DFT results

hybrid DFT (HSE06) run on diamond cubic Si (space group Fd-3m, #227), H_{i}-S_{Si} associate, charge 0, spin 1/2, about C3v symmetry, nucleus: Si with 4 Si at 2.36 to 2.37 Å, 5.91 Å from the atom with the most spin, mean of 6 alike (remark: the cell is far too small for this state; the isotropic part lacks core polarization) finished: ²⁹Si principal hyperfine coupling constant (smallest in magnitude) = -15.9 MHz, median-magnitude eigenvalue of A(²⁹Si) = -16.3 MHz, silicon-29 hyperfine interaction along the principal axis of strongest coupling = -17.8 MHz
hybrid DFT (HSE06) run on 4H-SiC (space group P63mc), Mg on Si's site next to P on C's site, 4H polytype, charge 0, spin 1/2, on the quasi-cubic site of C and the quasi-cubic site of Si, about Cs symmetry, nucleus: Si with 4 C at 1.85 to 1.89 Å, 1.85 Å from the atom with the most spin, mean of 2 alike (remark: the isotropic part lacks core polarization) finished: ²⁹Si principal hyperfine coupling constant (smallest in magnitude) = 28.9 MHz, median-magnitude eigenvalue of A(²⁹Si) = 29.6 MHz, silicon-29 hyperfine interaction along the principal axis of strongest coupling = 30.3 MHz